Simulation summary

- V_O with added N near the a-SiO2/a-InGaZnO4 interface, depth in a-SiO2 = 0.3 Å, relative to interface 1: r²SCAN (remark: one site in one model; includes a wider rearrangement of the stack; the same calculation in HSE06 missed its lab check) transition level above valence band of amorphous InGaZnO4 (+3/+1) 0.81 eV, transition level above valence band of amorphous InGaZnO4 (+1/-1) 1.18 eV